BiBr3Cl3HgNa (P1) / MACE-MPA-0 (machine-learned potential) / K_0 7 GPa
ordered MgSe0.4Te0.6 (I-4m2) / PBEsol / K_0 40 GPa
Au6SbSn (Fm-3m) / PET-OMat-S (machine-learned potential) / K_0 95 GPa
SnPb3STeSe2 (Pmm2) / PBEsol / K_0 47 GPa
O3PbTa (Pm-3m) / PET-MAD-S 1.6 (machine-learned potential) / K_0 196 GPa
Al2GaNP2 (Imm2) / PET-OMAD-S+D3(BJ) (machine-learned potential) / K_0 108 GPa
CaMgSe2 (C2/m) / PBEsol / K_0 44 GPa
Cu2GaZn3 (P-4m2) / PBEsol / K_0 94 GPa
Cs2MoOF5 (I4mm) / PBEsol / K_0 15 GPa
N4VW3 (P3m1) / PET-OMat-S (machine-learned potential) / K_0 280 GPa
CsF6Fe (R-3m) / PBEsol / K_0 14 GPa
Cu2HfMg (P4/mmm) / PBEsol / K_0 89 GPa